Simulation summary

According to LDA, SnBiO2I (space group I4mm) has a calculated electronic band gap of 1.4 eV.

According to PBEsol+DMFT, NbNaO2 (space group R3m, No. 160) has a largest long-lived d-shell local moment in the paramagnetic state of 0.000 μ_B and a largest instantaneous d-shell magnetic moment of 1.510 μ_B.

According to PBEsol, Zn2MgCdTe4 (space group I-4, No. 82) has a formation energy per atom of -0.5 eV per atom.

According to PET-OMat-S+D3(BJ) (machine-learned potential), Na2K4AsP (space group P-6m2, No. 187) has an atomic volume of 30 Å^3/atom.

According to PBEsol, Mn8B3C (space group P422, No. 89) has a near-Fermi-level density of states (DOS, window half-width ≈ 0.4 eV) of 1.040 states/eV per atom, a shear modulus (VRH average) of 167.6 GPa, a Hill Young's modulus E_H of 434.4 GPa, a max. Γ phonon freq. (computed cell) of 638.4 cm⁻¹, a VRH Poisson's ratio of 0.296 and a v_L (polycrystal) of 8.519 km s⁻¹.

At the PBEsol level, Cd2Be2STe3 (space group Pmm2, No. 25) shows a transverse wave speed c_T in a polycrystalline solid of 2.025 km s⁻¹ and a Debye temperature from elastic constants of 230.0 K.

At the HISS level, NbTiZnIn (space group P4mm) (remark: without LO-TO splitting) shows a highest optical phonon frequency at Γ of 249 cm⁻¹.

According to HSEsol, Ti5HfC3 (space group P31m, No. 157) has an atomic volume of 13 Å^3/atom.

At the PET-OMAD-S (machine-learned potential) level, SnIn2AgAu2 (space group P-4m2, No. 115) (-1.5% biaxial strain in the (001) plane) shows an atomic volume of 22 Å^3/atom.

At the HSE06 level, CuPt-ordered GaAlAs2 (space group R3m) shows a calculated E_g^dir of 1.778 eV.

According to r²SCAN, AlGa3NAs3 (space group Amm2, No. 38) has an atomic volume of 20 Å^3/atom.

At the PBEsol level, AuMnSc2C (space group P4/mmm, No. 123) (at 6 GPa) (remark: not the ground state; without LO-TO splitting) shows a highest optical phonon frequency at Γ of 819 cm⁻¹.

According to Stillinger-Weber (force field), Zn5HgTe6 (space group C222, No. 21) (remark: without LO-TO splitting) has a highest optical phonon frequency at Γ of 274 cm⁻¹.

At the PBEsol level, TlYSe2 (space group P6_3/mmc, No. 194) (-1% biaxial strain in the (0001) plane) shows a calculated E_g^dir of 2.052 eV.

According to PBEsol, Co5Cr (space group Cmmm, No. 65) (remark: doubtful) has an incompressibility of 218 GPa.

At the PBEsol level, GaPt5P (space group P4/mmm, No. 123) (-4.5% uniaxial strain along [110]) shows a frequency of the lowest Γ-point optical mode (negative values denote imaginary frequencies) of 61.00 cm⁻¹.

At the PBEsol level, Al4CdP4Te (space group R3m, No. 160) shows a frequency of the lowest Γ-point optical mode (negative values denote imaginary frequencies) of 27.93 cm⁻¹.

At the PBEsol level, Cd2SnSiAs4 (space group I-4) shows an atomic volume of 26 Å^3/atom.

At the r²SCAN+D3(BJ) level, Nb2O2IBr3 (space group P1, No. 1) (+3% uniaxial strain along [010]) shows a largest O–ligand distance in the first coordination shell of 2.053 Å and an average transverse strain of -0.836 %.

According to r²SCAN, TiZnF6 (space group C2/m, No. 12) has a frequency of the lowest Γ-point optical mode (negative values denote imaginary frequencies) of -36.10 cm⁻¹, an average electronic part of the relative permittivity of 2.463 and a n_∞ (orientational average) of 1.569.

At the rMS-RPBEl level, WV2 (space group I4/mmm, No. 139) (on the lattice of Ta2W) shows a near-Fermi-level density of states (DOS, window half-width ≈ 0.2 eV) of 1.540 states/eV per atom and an average Fermi velocity of 2.984 10⁵ m/s.

According to PBEsol, FeNaO6Cl (space group P312, No. 149) (remark: doubtful: the gap is so narrow that the bands may be crossed or inverted) has a calculated electronic band gap of 0.1 eV.

At the SevenNet-l3i5 (machine-learned potential) level, AlZnTi (space group P-6m2, No. 187) shows an incompressibility of 127 GPa.

According to LDA, AlGa5N6 (space group Cmmm, No. 65) (+2% biaxial strain in the (001) plane) has a calculated E_g^dir of 0.746 eV.